First-principles data

Formula, Space group, System, Theory, Remark, Result
Fe₂O₁₄P₄Pb, P1̄, "point defect S_{O} (site 1 of 7), sublattice concentration 1/28", GW (G0W0 from r²SCAN), not the ground state, calculated largest energy gap near the Fermi level 4.067 eV; calculated E_gap (HOMO-LUMO) 4.067 eV
InAlSe2, Cc, "S substituting for Se (site 2 of 2), 1 in 16", GGA-PBEsol, -, unit-cell parameter a 9.630 Å; length of lattice vector b 8.760 Å; cell length c 6.417 Å; average nearest-neighbor distance at the 2-coordinate dopant site 2.280 Å; relative change in volume per atom -0.487 %